Calculated properties

tetragonal PtPd₂V (P4/mmm)
functional: LDA
lowest ω_opt(Γ) (< 0 if imaginary): 125.2 1/cm